DFT results

Crystal  Space group  Functional  ΔH_f [eV per atom]  experiment
LiMgPd2Sb2  P-4m2  r²SCAN  -0.6  -
TaAl  P4/mmm  r²SCAN  -0.3  TaAl (phase not stated): formation enthalpy -19.2 kcal/mol (298 K)